First-principles data

An O atom (bonded to 3 In and 1 Ga at 1.88 to 2.48 Å) in amorphous phase of In-Ga-Zn-O with 2:2:1 cation stoichiometry (defect-free, quenched sample 5) was studied in r2SCAN (remark: such values missed their lab check; a learned potential made the glass), where its NQCC C_Q for ¹⁷O equals -3.65 MHz and its quadrupolar asymmetry equals 0.65.
Within PBE0-D3(BJ), gaseous Cu(acac)(vtms) (acac: acetylacetonato, vtms: vinyltrimethylsilane) is found to have a Cu-O bond length (central atom to ligand) of 1.919 Å, a shortest Cu-C distance, centre to ligand of 1.965 Å, a maximum centre–ligand Cu–C bond distance of 1.974 Å, a central Cu atomic charge from intrinsic atomic orbitals of 0.94 e and a Q_Bader of the central Cu of 0.78 e.
Within r²SCAN+rVV10//rev-vdW-DF2, CH3C(O)2CC(CH2)O(ads) → CH3C(O)O(ads) + CH2C(C)O(ads) on Mo(111) (remark: the same calculation in rev-vdW-DF2 missed its lab check) is found to have a reaction barrier measured from the adsorbed reactant of 0.56 eV.
The reaction Ru(dmpd)2 → C14H21Ru* + H* (by C-H scission, on the surface's metal atoms; Ru(dmpd)2 = bis(2,4-dimethylpentadienyl)ruthenium) on bare cubic TaN(100), distorted (1.54 nm² cell) was studied in r²SCAN+rVV10 (remark: its electronic state is in doubt; other bonds change too; the ideal slab's distortion is peculiar to this cell), where its QTAIM charge of the reacting C atom at the transition state equals -0.37 e and its QTAIM charge of the reacting H atom at the transition state equals -0.28 e.
Within transition-state theory on rev-vdW-DF2//r²SCAN+rVV10 (no better than guessing on published processes), the initial uptake of (cyclopentadienyl)tris(dimethylamido)hafnium after the inhibitor hexanethiol (100 Pa; a layer with a one-molecule gap in each cell wherever it stays) on bare Cu(111) versus amorphous SiO2 with 4.1 OH per nm² (precursor at 10 Pa) (remark: this method missed its lab check on sticking probabilities; first steps on ideal surfaces, not a film's selectivity; one patch of a glass that a learned potential made; the slab has a lower form; this approach missed its lab check on selectivity; uptake on Cu(111) is rough) is found to have a base-10 logarithm of the uptake rate on Cu(111) relative to SiO2 at 150 °C of -46.0 and a base-10 logarithm of the uptake rate on Cu(111) relative to SiO2 at 250 °C of -38.5.
Within transition-state theory on PBEsol, a single Ru adatom on Ru(0001) with Ge in a quarter of its top layer (remark: not checked against measurements; the added element's arrangement is assumed) is found to have a site-to-site jump frequency per path along the easiest direction at 25 °C of 900 s⁻¹, a site-to-site jump frequency per path along the easiest direction at 100 °C of 79000 s⁻¹, a site-to-site jump frequency per path along the easiest direction at 250 °C of 1.3e+07 s⁻¹ and a site-to-site jump frequency per path along the easiest direction at 400 °C of 2.2e+08 s⁻¹.
Within HSE06, Yb-doped polar orthorhombic HfO2 (Pca2₁) with Yb on 12.5% of cation sites and charge-compensating vacancies on 3.12% of O sites (stress-free, one quasi-random Hf28Yb4O62 cell) is found to have a ⟨ε^S⟩, static relative permittivity of 21.6, a low-frequency dielectric constant along [100], the long axis, at constant strain of 18.6, a constant-strain static dielectric constant, b-axis component of 21.7 and a κ along the polar axis c (static, fixed strain) of 24.4.
Ru on Si's site in TiSi2 (Fddd) (rich limits set by the pure elements or spontaneous vacancies, ignoring other compounds) was studied in RPBE on r²SCAN geometries (remark: not checked against measurements), where its heat of solution of bulk ruthenium at the Ti-rich limit equals 0.45 eV and its heat of solution of bulk ruthenium at the Si-rich limit equals 1.22 eV.
the electron-induced heterolytic cleavage LaBr2(NH2) → LaBr(NH2)⁺ + Br⁻ in the gas phase was studied in CCSD(T)//ωB97X-D3(BJ) (remark: not checked against measurements), where its thermochemical threshold at 0 K equals 6.86 eV.
Within PBEsol on r²SCAN geometries, one impact of a neutral 25 eV Ar atom on Cl:Si0.5Ge0.5(100)-2×1 with one terminal Cl on each of the two atoms of every dimer (incident along the normal, aimed at a point 0.1 Å from the middle of the widest gap between the top atoms, on a line that passes 1.85 Å from Ge 1.2 Å below the top and 0.23 Å from Ge 2.5 Å below the top, slab at 0 K, at the moment of the greatest force on the projectile) (remark: not checked against measurements; one trajectory, not a mean) is found to have a potential energy with respect to the substrate at rest and the projectile at infinite separation of 16.63 eV.
Within rev-vdW-DF2, Ti(N(CH3)2)2(NH2)Cp adsorbed on N/Ti-terminated TiN(100) (remark: some starts fell apart, so it may be short-lived) is found to have a shortest Ti–N bond length between adsorbate and surface of 1.97 Å, a shortest bond from adsorbate Ti to surface Ti of 2.92 Å, a shortest N–Ti bond length between adsorbate and surface of 2.19 Å, a max. Ti-N bond length (adsorbate) of 2.28 Å, a d(C–N) in the adsorbate of 1.47 Å and a max. Ti-C bond length (adsorbate) of 2.57 Å.
R3m InGaZnO4 with 25% of the In atoms replaced by Tl (3.1×10²¹ cm⁻³) (crystal with Ga and Zn in separate layers, periodic array of neutral dopants, at the undoped r2SCAN lattice, no spin-orbit coupling) was studied in LAK on r²SCAN geometries (remark: the same calculation in HSE06 missed its lab check), where its calculated Eg(doped) − Eg(undoped), taken between host-like band edges equals -0.284 eV.
A Ga atom (neighbours O at 1.90, 1.93, 1.93, 1.98 and 2.02 Å; nearest metal Ga at 2.97 Å; 3.43 Å from the defect) at interstitial H (charge 0; as H on metal; nearest metals Zn at 2.0 Å, Ga at 2.1 Å, Ga at 2.6 Å, Ga at 2.9 Å and Ga at 3.2 Å) in amorphous phase of In-Ga-Zn-O with 1:4:1 cation stoichiometry was studied in LAK on r²SCAN geometries (remark: a learned potential made the glass; this form is never the stable one in HSE06), where its s-projected atomic spin population (PAW sphere) equals -0.001 electrons, its spin-up minus spin-down p occupancy of the atom's PAW sphere equals -0.001 electrons and its d-orbital spin population in the atom's PAW sphere equals 0.000 electrons.
The band of the C-H stretch of CH2 bonded to C and N (the higher in wavenumber of 2 such; 2 modes per cell) at the reacting site after the step Hf(NEtMe)4 → Hf(NEtMe)3* + NEtMe* on clean (100) face of silicon with p(2×2)-ordered buckled dimers (1.2 nm² cell) was studied in rev-vdW-DF2 (remark: the product may have lower forms), where its intensity-weighted ⟨ν̃_harm⟩ equals 2944 cm^-1.
a free-standing (001) film of 6 cation layers cut from monoclinic (P21/c) HfO2 (bare) was studied in one-shot HSE06 on r²SCAN+rVV10 orbitals and geometries (remark: not checked against measurements), where its surface energy σ (mean of both faces) equals 1.62 J m⁻² and its excess energy over the monoclinic bulk crystal (space group P21/c) equals 443.3 meV per cation.
Si–O bond cleavage in SiF3-OSi(OH)3 (a cluster model of SiO2) by H2SO4 in aqueous solution (3 further explicit waters, etchant at 1 mol/L, its parts already together, associative path) was studied in ωB97M-V/SMD//B3LYP-D4 (remark: this method missed its lab check), where its ΔGPC relative to isolated reactants (T = 25 °C) equals 35.3 kJ/mol.
The reaction Ga(CH3)3(g) → Ga(CH3)2* + CH3* (dissociative adsorption; the two halves go to the two atoms of one dimer) at whichever two nearby dimer atoms give the lowest path (bare Ge and bare Ge) on clean Ge(001)-2×1 (2.56 nm² cell) was studied in r²SCAN+rVV10 (remark: this method missed its lab check on barriers; no saddle was found), where its forward barrier from the beginning of the reaction path equals 0.00 eV.
Within RPBE ΔSCF on r²SCAN+rVV10 geometries, a C atom (in C2H5Zn; bonded to 3 H and C) of reacted ZnEt2 (split into C2H5Zn (on Ir) and C2H5 (on Ir)) on clean (111) surface of iridium (coverage 0.98 per nm²) (remark: its lab check passed, but had no case like this; other products may be lower) is found to have a C 1s core-level binding energy (CLBE, Fermi-level reference, aligned to one measured peak) of 283.82 eV.
Within ωB97M-V/C-PCM//B3LYP-D4, the oxidation of the In–P bond in the InP cluster model In(OH)2(H2O)-PH2 by HO2⁻ in water (3 further explicit waters, etchant at 1 mol/L, multistep oxidation) (remark: this method missed its lab check; probably too high, as this functional overestimates saddles with a long O-O bond; includes the metal's uptake of water; the metal may hold too few waters) is found to have a Gibbs energy of the first transition state relative to the separated reactants (P-O forms, O-O breaks and 2 H transfers, 25 °C) of 60.1 kJ/mol.
the gas-phase reaction Si3H8 + H2O → SiH2(SiH3)(OH) + SiH4 was studied in CCSD(T)//PBE0-D3(BJ) (remark: not checked against measurements), where its enthalpy change of the reaction at 298 K equals -72.5 kJ/mol.
Co substituting for Si at the Σ9 (221)[1-10] symmetric tilt grain boundary in fluorite CoSi2 (one antisite atom per 1.27 nm²) was studied in PBEsol (remark: not checked against measurements; a lower, rearranged form isn't counted), where its E_seg(free surface) − E_seg(interface) per antisite atom in the Rice-Wang model, with E_seg negative if bound and the most stable site on either fracture surface equals -0.11 eV.
Within r2SCAN, Y on Hf's site next to interstitial H in HfSiO4 (I41/amd) (charge 0, C1 symmetry, local vibrational mode: the 4th highest of 4, a bend or wag of H across its bond to O, in a phonon gap) is found to have a proportion of the vibrational mode's kinetic energy localised on the hydrogen of the defect of 0.57, a fraction of the mode's kinetic energy on one O atom 0.99 Å from the defect H atom of 0.21, a fraction of the mode's kinetic energy on a nearby Si atom of 0.10 and a vibration angle of the defect's H atom with respect to the c-axis of 28 °.
The 10 non-hydroxyl O atoms (those within 4 Å of the defect) at interstitial H (charge -1; as a hydroxyl; nearest metals In at 2.4 Å, Zn at 2.5 Å, In at 2.6 Å, Zn at 2.6 Å and Ga at 3.5 Å) in amorphous phase of In-Ga-Zn-O with 1:1:4 cation stoichiometry was studied in r2SCAN (remark: not checked against measurements; a learned potential made the glass; it may ionize in a larger cell; metals trap two of the electrons, and in HSE06 such forms are almost never as stable as charge +1; without the cell's charged background, about 0.2 eV higher per unit of positive charge), where its mean O 1s binding energy shift in the initial-state approximation, relative to the same atoms without the defect equals -0.17 eV.
the reaction SiF2I2* → SiFI2* + F* on Si-terminated tetragonal WSi2(112) was studied in harmonic transition-state theory on rev-vdW-DF2 (remark: this method missed its lab check on barriers; the surface itself rearranges; a lower path, on which other bonds change too, may exist), where its log10 of the backward rate constant in site⁻¹ s⁻¹ at 300 °C and unit coverages equals -5.8.